formula	case	theory	remark	shortest N(adsorbate)-Si(surface) bond length [Å]	shortest adsorbate N–surface N bond length [Å]
single N atom on β-phase Si3N4(10-10) with surface densities of 4.5 nm⁻² NH2 and 4.5 nm⁻² NH	adsorbate surface density 0.76 × 10¹⁸ m⁻²	r2SCAN+rVV10	at best metastable, as a reacted form is lower in r2SCAN+rVV10; a bond of the surface opens	1.73	1.37